Formula	Space group	Functional	Remark	Magnetization M [Bohr magnetons per atom]	lab value
rock-salt europium telluride	-	r2SCAN+rVV10	-	3.50	-
cubic LaNi₄Sb₁₂	Im-3, No. 204	r2SCAN meta-GGA	-	0.00	-
monoclinic Li₄GeO₃(O₂)	P2₁, No. 4	r2SCAN meta-GGA	-	0.00	-
monoclinic YScPt₂	P2₁/m, No. 11	r2SCAN meta-GGA	-	0.00	-
NaTaO3	R-3	r2SCAN meta-GGA	-	0.00	-
Na3CaNi4O8	C2/m	r2SCAN meta-GGA	the magnetic order is undecided	0.31	-
monoclinic Hf₅B₂O₁₃	C2, No. 5	DFT (PBE)	-	0.00	-
cubic lithium sulfide	-	DFT (PBEsol)	-	0.00	-
monoclinic K₂Fe₆O₉	C2, No. 5	r2SCAN+U	-	0.00	-
Rb2KInF6	Fm-3m	r2SCAN meta-GGA	-	0.00	-
tetragonal thorium oxytelluride	P4/nmm, No. 129	r2SCANh	-	0.00	-
WMnB2	I41md	r2SCAN meta-GGA	-	0.00	-
monoclinic lead zinc tungstate	Cm, No. 8	r2SCAN+rVV10	-	0.00	-
cubic KAu₂Tl	Fm-3m, No. 225	DFT (PBE)	-	0.00	-
hexagonal ordered Cs₀.₅K₀.₅O	P-62m, No. 189	r2SCAN meta-GGA	-	0.00	-
CaO2	P2/c	r2SCAN meta-GGA	-	0.00	-
tetragonal BaZn₂AlP₃	P4₂/mmc, No. 131	LAK	-	0.00	-
V7S8	P-3m1	DFT (PBE)	-	0.07	-
NaCl-type rhodium monohydride	-	r2SCAN meta-GGA	-	0.36	-
orthorhombic Zr₃Rh	Cmcm, No. 63	r2SCAN meta-GGA	-	0.00	-
monoclinic Sr₂BiScO₆	P2₁/c, No. 14	DFT (PBE)	-	0.00	-
half-Heusler TaCoSn	-	r2SCAN+rVV10	-	0.00	-
trigonal Hf₃Te₂S₄	P-3m1, No. 164	r2SCAN+rVV10	-	0.00	-
CaPt(CN)2	C2/m	DFT (PBEsol)	-	0.00	-
rhombohedral EuTeS₃	R3c, No. 161	r2SCAN+rVV10	the magnetic order is undecided	1.40	-
cubic potassium magnesium chloride	Pm-3m, No. 221	r2SCAN+rVV10	-	0.00	-
Bi4GeS7	P-3m1	r2SCAN+D4	-	0.00	-
hexagonal Sc₅MnGe₃	P6₃/mcm, No. 193	r2SCAN meta-GGA	-	0.26	-
K2CrVCl6	I4/m	r2SCAN+U	-	0.00	-
chalcopyrite-type LiPN₂	-	r2SCAN+rVV10	-	0.00	-
orthorhombic bismuth ferrite	Pcca, No. 54	r2SCAN meta-GGA	-	0.00	BiFeO3 (perovskite): saturation moment per atom 0.01 μB (in a saturating field, 5 K, weak ferromagnetism of canted antiferromagnet, epitaxial film, SQUID magnetometry)
MnO2	C2/m	r2SCAN+U	-	0.20	-